Q: What does r²SCAN and r²SCAN+rVV10 give for HgCd2Te3 (space group Cc)?
A: The frequency of the highest polar LO mode is 161 cm⁻¹.

Task: estimate the DFT-HSE06 result for monoclinic gallium(III) sulfide (space group Cc).
Answer: ε_∞ 5.24, index of refraction (n) 2.29, linear birefringence 0.060, optical reflectivity at photon energies below E_g 0.153 and electronic polarizability α_e 15.4 Å³ per formula unit
Experiment gives Ga2S3 (Cc) a size of the birefringence of 0.0239 (β, monoclinic, single crystal). Experiment gives Ga2S3 (γ, F-43m) an electronic permittivity of 5.8 (298 K, infrared reflectivity).

Q: What does HSE06 + spin-orbit coupling give for electrons in SrY2F8 (space group C2/m)?
A: The Seebeck coefficient α for a doping density of 1e+18/cm³ at 600 K is -569 μV/K, the Seebeck coefficient α for a doping density of 1e+19/cm³ at 600 K is -372 μV/K, the Seebeck coefficient α for a doping density of 1e+20/cm³ at 600 K is -186 μV/K and the Seebeck coefficient α for a doping density of 1e+21/cm³ at 600 K is -59 μV/K.

Q: What does DFT-r2SCAN give for antifluorite beryllium carbide (remark: without LO-TO splitting)?
A: The maximum zone-center phonon frequency (no LO-TO splitting) is 710 cm⁻¹.

Q: What does DFT-r2SCAN give for BeCN2 (space group I-42d)?
A: The percentage change in lattice constant a for a volume change of 1% is 0.53 and the axial strain ε_c (%) at a volume strain of 1% is -0.05.

Task: estimate the HSE06 + spin-orbit coupling result for electrons in β-potassium silanide.
Answer: Seebeck coefficient α for a doping density of 1e+18/cm³ at 900 K -728 μV/K, Seebeck coefficient α for a doping density of 1e+19/cm³ at 900 K -530 μV/K, Seebeck coefficient α for a doping density of 1e+20/cm³ at 900 K -339 μV/K and Seebeck coefficient α for a doping density of 1e+21/cm³ at 900 K -174 μV/K

Task: estimate the r²SCAN and r²SCAN+rVV10 result for AgPSe2 (space group P2_12_12_1).
Answer: ε_∞ 7.74, ε_ion 1.98, index of refraction (n) 2.78, linear birefringence 0.408, optical reflectivity at photon energies below E_g 0.222 and electronic polarizability α_e 16.9 Å³ per formula unit

Task: estimate the DFT-PBEsol result for Ni2Pt (space group Cmcm).
Answer: intrinsic resistivity at 300 K 4 micro-ohm cm

Q: What does HSE06 + spin-orbit coupling give for holes in Sr4Nb2O9 (space group P6_3/m)?
A: The Seebeck coefficient α for a doping density of 1e+18/cm³ at 900 K is 824 μV/K, the Seebeck coefficient α for a doping density of 1e+19/cm³ at 900 K is 626 μV/K, the Seebeck coefficient α for a doping density of 1e+20/cm³ at 900 K is 428 μV/K and the Seebeck coefficient α for a doping density of 1e+21/cm³ at 900 K is 229 μV/K.

Task: estimate the r²SCAN+U result for SrMgV(PO4)2 (space group P-1).
Answer: frequency of the highest phonon mode 1174 cm⁻¹, highest Γ-point LO phonon wavenumber 1174 cm⁻¹, average phonon frequency 468 cm⁻¹, Debye temperature Θ_D based on the mean phonon frequency ⟨ω⟩ 897 K, width of the largest phonon bandgap 276 cm⁻¹ and E_ZPE 87.0 meV/atom

Task: estimate the DFT-r2SCAN result for Ag2BeGeSe4 (space group I-4).
Answer: max. longitudinal piezo coefficient e 0.24 C/m2, magnitude of the piezoelectric charge constant under hydrostatic pressure 0.0 pC/N, maximum k_t² 0.6 %, max. e31,f (clamped film) 0.36 C/m2 and largest energy harvesting figure of merit e_31,f²/ε 1.3 GPa

Task: estimate the HSE06 + spin-orbit coupling result for SrGe3S4 (space group Pm).
Answer: S (undoped, 600 K) -484 μV/K and S (undoped, 900 K) -309 μV/K

Task: estimate the r²SCAN+U and HSE06 result for ScInCrF6 (space group C2) (remark: signs depend on the cell's orientation).
Answer: piezoelectric matrix element d14 (strain-charge form) -12.0 pC/N, piezoelectric matrix element d16 (strain-charge form) -9.2 pC/N, piezoelectric matrix element d21 (strain-charge form) -3.2 pC/N, piezoelectric matrix element d22 (strain-charge form) 10.8 pC/N, piezoelectric matrix element d23 (strain-charge form) 5.4 pC/N and piezoelectric matrix element d25 (strain-charge form) 16.4 pC/N

Task: estimate the DFT-r2SCAN result for SrMg (space group Pm-3m).
Answer: total e–ph coupling constant 0.32, percentage of the electron-phonon coupling constant λ from the three lowest branches 49 %, critical temperature for superconductivity 0.00 K, superconducting critical temperature T_c (anisotropic calculation) 0.00 K, γ (with electron-phonon mass enhancement) 5.5 mJ/(K² mol of formula units) and density of states at the Fermi level for both spins 0.88 per eV per atom

Task: estimate the DFT-r2SCAN result for Zn2PtO4 (space group P4_322).
Answer: average frequency weighted by the Zn partial VDOS 182 cm⁻¹, average frequency weighted by the Pt partial VDOS 205 cm⁻¹ and average frequency weighted by the O partial VDOS 478 cm⁻¹

Task: estimate the r²SCAN and r²SCAN+rVV10 result for SrLaPSe (space group R3m) (remark: signs depend on the cell's orientation).
Answer: r51 Pockels coefficient -1.34 pm/V, r33 Pockels coefficient -1.33 pm/V, r13 Pockels coefficient -1.26 pm/V and r22 Pockels coefficient -0.37 pm/V